Simulation summary

AM05 predicts that a (001)-oriented slab of TiSi (approximately 10 Å thick, with Sn on the outermost Si sites) has a workfunction of 3.68 eV.
PBE+D3 gives Cd₈Zn₄Se₃S₅Te₄ (space group P1, no. 1) (remark: doubtful: it includes the strain energy of another functional's geometry) a formation energy referenced to the Cm phases of Cd₂ZnSe₂Te and Cd₂ZnS₂Te of -0.557 meV atom⁻¹.
SevenNet-0 (machine-learned potential) gives the (001) surface of TaW6 (space group C2/m) (21.1 Å film) a surface energy per unit area of 3.96 J/m².
LDA gives a neutral missing As atom (v_As) in LiBeAs (space group P4/nmm, no. 129) (48-atom supercell, elemental reference states) (remark: doubtful: it includes the strain energy of another functional's geometry) an E_f of 3.89 eV.
HSE06 gives InScS₃ (space group P6₃/mmc, no. 194) a theoretical widest DOS gap near the Fermi level E_F of 1.838 eV and a theoretical energy gap between occupied and unoccupied states of 1.838 eV.
HSE06 gives a (112̄0)-oriented slab of NaCrSe₂ (slab thickness of about 8 Å, surface indexed in the ordered cell) an EA of 4.00 eV.
r²SCAN gives the (001) face of MnFe₆ (space group C2/m, no. 12) (11.3 Å thin film) a density of states within about 0.2 eV of the Fermi energy of 0.781 states/eV per atom, a spin polarization P close to the Fermi level of -63.73 % and a largest on-site spin moment of 3.201 μB.
PBEsol gives a neutral missing Zn atom (v_Zn) (site 1 of 2) in ordered Mg₀.₅Zn₀.₅O (space group C2/m, no. 12) (24-atom supercell, elemental reference states) an E_f of 4.46 eV.
r2SCAN+D3(BJ) gives W₂MoS₅Se (space group Cm, no. 8) a mean interlayer distance of 6.248 angstrom.
PET-OMat-S+D3(BJ) (machine-learned potential) gives a Bi atom occupying a Se lattice site (Bi_Se) in ordered W₀.₅Mo₀.₅S₁.₅Se₀.₅ (space group P3m1, no. 156) (1/4 substitution) an energy of substitution of 1.64 eV.
GLLB-SC gives CsPbI₂Br perovskite (space group P4/mmm, no. 123) a theoretical VBM–CBM gap of 2.49 eV.
PBEsol gives the (010) face of β-NaFeO2-type ZnGeN₂ (16.0 Å thin film) an average nearest-neighbor distance of 1.878 angstrom, a z_max − z_min of the slab's atomic positions of 14.79 angstrom and a min. internuclear distance of 1.760 angstrom.
PBEsol+D3(BJ) gives a nanosheet of BiSbS₃ (space group Cm, no. 8) (2-layer stack) a theoretical VBM–CBM gap of 0.83 eV.
PBE+D3(BJ) predicts that a sheet of tetragonal BiOCl (space group P4/nmm) (3 layers) has an IP of 7.48 eV.
PBEsol gives HfTi3O8 (space group C222) a mean separation ⟨d⟩ between hafnium and its 6 closest neighbors of 2.047 angstrom.
PBE predicts that MgLiBi (space group F4̄3m, no. 216) has a formation enthalpy of -0.27 eV per atom.
MACE-MPA-0 (machine-learned potential) gives the (100) surface of Hf3ZrN4 (space group Imm2) (6.3 Å film) a surface energy per unit area of 2.15 J/m².
PBE predicts that In6AsP2Sb3 (space group P31m) (remark: doubtful: the k-mesh, or the interpolation on it, may be too coarse) has a shear modulus (VRH average) of 22.19 GPa, a VRH Young's modulus of 56.89 GPa, a ν (Hill average) of 0.282, an estimated Vickers hardness (empirical correlation) of 3.350 GPa, an aggregate compressional wave velocity V_P of 3.758 km s⁻¹ and a S-wave velocity of the polycrystalline material of 2.070 km s⁻¹.
BLYP predicts that Al substituting for Sn (next to 3 S and 3 Se) in Sn4S5Se3 (space group R3m) (1 in 8) (remark: doubtful: it includes the strain energy of another functional's geometry) has an energy of substitution of -1.27 eV.
PBEsol predicts that a N atom occupying an O lattice site (N_O) (site 3 of 4) in ordered Ba₀.₅Sr₀.₅TiO₃ (space group P4mm, no. 99) (1/18 substitution) has an energy of substitution of 5.19 eV.
r²SCAN gives the (001) face of LiNbO₃ (space group C2/c, no. 15) (19.6 Å thin film) a theoretical VBM–CBM gap of 3.20 eV. In the lab, bulk LiNbO3 (phase not stated) shows a band gap of 4.19 eV (6 K, indirect, optical absorption).
MACE-MPA-0 (machine-learned potential) gives the (11-20) surface of akimotoite (MgSiO3) (space group R-3) (4.8 Å film) a surface energy per unit area of 1.14 J/m².
r2SCAN+rVV10 gives the (100) surface of LaIrSi3 (space group I4mm) (6.4 Å film) a theoretical VBM–CBM gap of 0.00 eV. Measurements on bulk LaIrSi3 (I4mm) find a band gap of 0 eV (a metal, no gap).
PBE predicts that cubic spinel CdIn₂O₄ has a lattice parameter a of 9.332 angstrom, a D_calc of 6.638 g/cm3, an average nearest-neighbor distance of 2.219 angstrom and a mean separation ⟨d⟩ between indium and its 6 closest neighbors of 2.217 angstrom. In experiments on CdIn2O4 (Fd-3m), a = 9.167 Å (spinel) and the density is 6.92 g/cm³ (spinel, powder).
PBE predicts that a (100)-oriented slab of PtPd (thickness ≈ 9 Å, indexed as {111} in the underlying cubic cell, Co substituted for the outermost Pd) has a net magnetization of 0.82 μB/atom.
PBE gives an In atom occupying a Si lattice site (In_Si) in SiGe₂C (space group P4̄m2, no. 115) (1/8 substitution) an energy of substitution of 1.74 eV.
PBEsol gives the (001) face of monoclinic NiP₂ (12.1 Å thin film) a surface energy per unit area of 1.83 J/m².
PBEsol predicts that the (110) face of ordered Sn₀.₅Ge₀.₅Sb (space group I4̄2d, no. 122) (8.6 Å thin film) has an average nearest-neighbor distance of 2.834 angstrom, a z_max − z_min of the slab's atomic positions of 5.923 angstrom and a min. internuclear distance of 2.759 angstrom.
MACE-MPA-0 (machine-learned potential) gives the (110) face of NbCoPb (space group F4̄3m, no. 216) (8.5 Å thin film) a surface energy per unit area of 1.46 J/m².
SevenNet-0 (machine-learned potential) gives Ta₂CSe (space group P6̄m2, no. 187) a lowest ω_opt(Γ) (< 0 if imaginary) of 75.10 cm^-1.
GFN1-xTB (tight binding) predicts that ordered Ge₀.₇₅Si₀.₂₅ (space group P4̄m2, no. 115) has a theoretical energy gap between occupied and unoccupied states of 0.196 eV.
r²SCAN predicts that the (112̄0) face of GeSi₄C (space group P3m1, no. 156) (3.6 Å thin film) has a theoretical VBM–CBM gap of 0.66 eV.